Calculated properties

(111) surface of silicon with every outermost atom terminated by a single hydrogen atom, etch step Br2(g) → Br (on a further Si) + Br (on a further Si), with the surface's Si-Si parted, and Si-H formed (the first reaction of Br2 near the Ge-Si back bond of (*Si)GeBr3), cell area 1.15 nm²; transition-state theory on r2SCAN+rVV10 (remark: this method missed its lab check on barriers; another bond may react more easily); decadic logarithm of the barrier-crossing frequency per vacant site in s⁻¹ from the gas at 1 Torr and 25 °C -6.1; decadic logarithm of the barrier-crossing frequency per vacant site in s⁻¹ from the gas at 1 Torr and 250 °C -2.7; decadic logarithm of the barrier-crossing frequency per vacant site in s⁻¹ from the gas at 1 Torr and 600 °C -0.8; log10 k (k in s⁻¹, reaction from the adsorbed state, 25 °C) -1.7; log10 k (k in s⁻¹, reaction from the adsorbed state, 250 °C) 4.1; log10 k (k in s⁻¹, reaction from the adsorbed state, 600 °C) 7.2
bare ruthenium (0001) substrate, band of the rock of CH3 bonded to C (mixed with the twist of CH2 bonded to C and Zn; the highest in wavenumber of 4 such; one mode per cell) at the reacting site after the step ZnEt2 → ZnEt* + Et*, 1.0 nm² surface cell; rev-vdW-DF2 (remark: not checked against measurements; the product may have lower forms); infrared intensity I_⊥ (per cell, field perpendicular to the surface plane) 0.0 km/mol
amorphous 3:2:1 indium-gallium-zinc oxide, O atom (neighbours Ga at 1.93 Å (which has 4 O), Zn at 1.97 Å (4 O), Ga at 2.00 Å (4 O), In at 2.21 Å (5 O); 2.47 Å from the defect) at an O vacancy (charge +2; the missing O was bonded to 2 In, 1 Ga and 1 Zn; nearest metals Ga at 2.0 Å, In at 2.1 Å, Zn at 2.2 Å, In at 2.2 Å and In at 3.4 Å), 1 eV broadening applied, energy calibrant: measured ZnO peak; r2SCAN with a full core hole (remark: not checked against measurements; a learned potential made the glass); absorption cross-section at the only O K-edge peak 1.50 Mb
amorphous In-Ga-Zn oxide (In:Ga:Zn = 1:4:1), Zn atom (bonded to 5 O at 1.99 to 2.08 Å), defect-free, quenched sample 5; HSE06 on r2SCAN geometries (remark: such values missed their lab check; a learned potential made the glass); ⁶⁷Zn quadrupole coupling C_Q (eQV_zz/h) 18.9 MHz
atomic N adsorbed on AlN(10-10), with one F on each top Al and one H on each top N, adsorbate loading of 1.08 per nm²; ωB97M-V//r2SCAN+rVV10 (remark: not checked against measurements; a bond of the surface opens); E_ad (negative values indicate attraction to the surface) -1.78 eV; adsorption energy per half N2 molecule consumed, free N2 as reference 3.23 eV
monoclinic hafnium oxide [P2_1/c], oxygen-site nitrogen neighboring oxygen-site nitrogen, 3-fold Hf-coordinated O site (mean distance 2.08 Å) and 3-fold Hf-coordinated O site (mean distance 2.08 Å), total magnetic moment 1 μB for q = +1 and 0 μB for q = 0; DD-r2SCAN (remark: it has rearranged away from the named sites; one charge is never the lowest (negative U); such values missed their lab check); energy released on relaxing charge state +1 from the equilibrium geometry of charge state 0 to its own 1.60 eV; dimensionless Huang–Rhys coupling constant S for the defect relaxing in charge state +1 from its charge 0 geometry 63; effective vibrational energy ħΩ of the charge +1 state along the +1/0 configuration coordinate 22 meV; energy released on relaxing charge state 0 from the equilibrium geometry of charge state +1 to its own 1.22 eV; dimensionless Huang–Rhys coupling constant S for the defect relaxing in charge state 0 from its charge +1 geometry 44; effective vibrational energy ħΩ of the charge 0 state along the +1/0 configuration coordinate 23 meV
Al/H co-substituted polar orthorhombic HfO2, Al at 3.12% of the cation sublattice and H at 1.56% of the anion sublattice, fully relaxed, one Hf31AlO63H special quasirandom structure (SQS), single-domain, x_1 along the long axis and x_3 along P, with P referenced to fluorite; r2SCAN+rVV10 (remark: not checked against measurements); C11 392 GPa; C22 408 GPa; C33 397 GPa; C23 132 GPa; C13 115 GPa; C12 150 GPa
initially bare Al(110), then modified (added Br: 4.4 per nm²), recoil ejection of AlBr from the surface, kick along the outward normal to the group AlBr as a whole with ligands that it shared with its neighbours, which has 7 Al-Al and 1 Br-Al bonds to the surface and whose Al lies 2.40 Å below the highest atom, 0.90 nm² cell at 0 K, one trajectory after a recoil of 2.917 eV; r2SCAN molecular dynamics; attractive force drawing AlBr back to the surface after 23.44 fs 1.32 eV/Å; attractive force drawing AlBr back to the surface after 50.71 fs 1.14 eV/Å; attractive force drawing AlBr back to the surface after 77.98 fs 0.87 eV/Å; attractive force drawing AlBr back to the surface after 116.94 fs 0.72 eV/Å; attractive force drawing AlBr back to the surface after 159.8 fs 0.48 eV/Å; attractive force drawing AlBr back to the surface after 210.44 fs 0.34 eV/Å
a-InGaO (In:Ga = 2:1), In atom (neighbours O at 2.14, 2.14, 2.19, 2.20 and 2.39 Å; H at 1.78 Å; nearest metal In at 2.97 Å; 1.78 Å from the defect) at interstitial H (charge -1; as H on metal; nearest metals In at 1.8 Å, In at 1.9 Å, In at 2.9 Å, In at 3.0 Å and Ga at 3.7 Å); LAK on r2SCAN geometries (remark: such values missed their lab check, which had only other elements; a learned potential made the glass; usually not the lowest form at this charge); quadrupole coupling constant C_Q of ¹¹⁵In -90 MHz; η (EFG) 0.51
Sn-doped wurtzite ZnO with Sn on 2.08% of cation sites and charge-compensating vacancies on 2.08% of cation sites, fully relaxed, single Zn46SnO48 SQS, single domain; HSE06 (remark: not checked against measurements); e33 1.29 C/m²; e31 -0.47 C/m²; e15 -0.40 C/m²; effective piezoelectric stress coefficient e31,f of a clamped film -1.11 C/m²
a-InZnO (In:Zn = 5:1), O atom (bonded to 2 In and 1 Zn; to 2 In and 2 Zn without the defect; 2.81 Å from the defect) at interstitial H (charge -1; as a hydroxyl; nearest metals In at 2.4 Å, In at 2.7 Å, In at 2.8 Å, In at 2.8 Å and Zn at 3.2 Å); LAK on r2SCAN geometries (remark: such values missed their lab check; a learned potential made the glass; it may ionize in a larger cell; metals trap two of the electrons, and in HSE06 such forms are almost never as stable as charge +1; includes a lasting rearrangement of the glass); electric quadrupole coupling constant C_Q of the O-17 nucleus 3.15 MHz
amorphous 2:1:2 indium-gallium-zinc oxide, O atom (bonded to 2 In and 2 Zn; 3.40 Å from the defect) at an O vacancy holding two H (charge +2; as one H on metal and a hydroxyl; the missing O was bonded to 3 In and 1 Zn; nearest metals Zn at 1.9 Å, In at 2.1 Å, In at 2.2 Å, Ga at 3.7 Å and In at 3.8 Å); r2SCAN (remark: such values missed their lab check; a learned potential made the glass); electric quadrupole coupling constant C_Q of the O-17 nucleus 1.10 MHz; η (EFG) 0.88